Al3Ga3InYN8 in Pm, No. 6 | TPSS (remark: doubtful: it includes the strain energy of another functional's geometry) | In2Ga3Al3N8–Y2Ga3Al3N8 mixing energy (Pm endmembers as reference) 0.694 meV per atom